Computed values

compound  symmetry  measured  method  computed smallest direct gap [eV]
indium(II) sulfide  #187  InS (β, orthorhombic): smallest direct gap = 2.58 eV  HSE06+D3(BJ)  1.626
AlInCu2O4  #164  -  PBE+D3  1.418